Computed values

* LaSi2TaO8 (I-4m2), (100) surface, 6.9 Å film: SevenNet-0 (machine-learned potential) surface formation energy 0.41 J/m2
* Zr<sub>3</sub>HfC<sub>2</sub>Si<sub>2</sub> (Pm, no. 6): r2SCAN meta-GGA mass density 7.610 g/cc, average nearest-neighbour interatomic distance 2.360 Å, a-axis length 5.049 Å, b-axis lattice constant 3.407 Å, lattice parameter c 6.752 Å, β angle of the conventional unit cell 90.03 degrees